Calculations on GaInAsSb [P4mm] with HSE06 yield a theoretical band gap of 0.00 eV.

With PBEsol, we obtain for the neutral point defect Sb_{Ag} in Pd6AgSb (palladium silver antimonide) [P4/mmm] (32-atom cell) a DOS within ~0.4 eV of E_F of 0.681 states/eV per atom.